{"compound": "F-terminated m-HfO2(-111) (18.3 F nm⁻²)", "system": "surface Hf atom (bonded to 5 F and O, and to N of the adsorbate; 0.1 Å below the adsorbate-free surface's top heavy atom) beside intact adsorbed SiMe3(NMe2), surface coverage 0.76 nm⁻²", "method": "HSE06 ΔSCF on r2SCAN+rVV10 geometries", "remark": "its lab check passed, but had no case like this; the surface is metastable, as it has a lower form; its calibration, in a metal, may not carry over; a bond of the surface opens; less sure for a transition metal in a compound", "EB(Hf 4f7/2) (adsorbate-free surface E_vac = 0, calibrated to one experimental line) [eV]": 25.10}